DFT results

We ran r2SCAN+rVV10 on Gd in place of Hf at the head-to-tail 90° domain wall on (011) in polar orthorhombic (Pca21) HfO2 (a twin that exchanges b and c, by the operation (a,c,b), charge -1, defect at (0.5, 0.5, 0) of the non-polar parent's cell, one defect per 74 Å² of wall) and found that its shortest gadolinium bond at the most stable domain-wall position is 2.19 Å, its Q<sub>B</sub>(Gd), lowest-energy site at the wall is 2.21 e, its shortest gadolinium bond in the energetically preferred domain is 2.17 Å and its net atomic charge of Gd from Bader analysis, preferred domain is 2.20 e.